Simulation summary

| crystal | space group | system | method | remark | result |
|---|---|---|---|---|---|
| FeGa₃ | P4₂/mnm | In_Ga (3-fold site), on 1 of 24 sublattice sites | HSE06 | - | substitution energy 0.6 eV |
| SnGe₅ | C222₁ | B_Ge (site 2 of 4), on 1 of 20 sublattice sites | PBEsol | doubtful: it relaxed to a cell whose proportions differ from the given one's by over 8% | N(E) within ~0.4 eV of E_F 0.164 states/eV per atom |
| Pd₃Zn₂Al₂ (0001) surface | R3̄m | d_slab = 13.6 Å | r2SCAN | - | surface energy σ 1.2 J/m^2 |
| SrSnS₂F (1 0 0) surface | P4/nmm | d_slab = 5.8 Å | HSE06 | - | N(E) within ~0.2 eV of E_F 0.206 states/eV per atom |
| cubic BAs | F4̄3m | Pd_B, on 1 of 27 sublattice sites | r2SCAN | - | a-axis length 4.817 Å; mean dopant–neighbour distance over the 4 closest atoms 2.313 Å; volume change per atom 2.099 % |
| B-type Lu₂O₃ | - | S_O (site 2 of 5), on 1 of 18 sublattice sites | HSE06 | - | a-axis length 14.02 Å; b 3.427 Å; c-axis lattice parameter 8.624 Å; mean dopant–neighbour distance over the 4 closest atoms 2.538 Å; volume change per atom 4.169 % |
| MgIr4 | I4/m | (110) surface, 8.6 Å film | r²SCAN+rVV10 | - | N(E) within ~0.2 eV of E_F 0.876 states/eV per atom |
| Zr3Co2PdAl3 | P-62m | (10-10) surface, 18.0 Å film | HSE06 | - | N(E) within ~0.2 eV of E_F 0.541 states/eV per atom |
| LiBa₄Ta₃O₁₂ | Im3̄m | Vac_O⁰ (6-fold site), periodic cell with 40 atoms | r2SCAN | - | average nearest-neighbor outward relaxation at the defect site -0.007 Å; largest atomic shift in the host crystal 0.062 Å |
| Ta5Ru6Pt | Immm | (001) surface, 6.3 Å film | r²SCAN+SOC | doubtful: it includes the strain energy of another functional's geometry | surface energy σ 3.0 J/m^2 |
| ordered Hf₀.₅Zr₀.₅Mo₂O₈ | C2/m | - | r²SCAN+D3(BJ) | - | average distance from Zr to its 6 nearest neighbors 2.081 Å; average distance from Hf to its 6 nearest neighbors 2.057 Å |
| CrAs2 | Pnn2 | - | r2SCAN | - | largest atomic spin magnetic moment 2.621 Bohr magnetons |
| MoPAs | Cmc2₁ | - | LDA | doubtful: it includes the strain energy of another functional's geometry | ΔH_f -0.5 eV per atom |
| Sr₂Sc₂CuAgTe₆ | Amm2 | - | r2SCAN | - | electron effective mass 0.65 m_0 |
| Cu₂GeTe₃ | Cm | Co_Cu, on 1 of 10 sublattice sites | HSEsol | - | total spin magnetic moment of the cell 1.998 Bohr magnetons; largest atomic spin magnetic moment 2.013 Bohr magnetons |
| ordered Hf₀.₅Zr₀.₅V₂ | F4̄3m | Ta_Hf, on 1 of 4 sublattice sites | r2SCAN | - | N(E) within ~0.4 eV of E_F 1.885 states/eV per atom |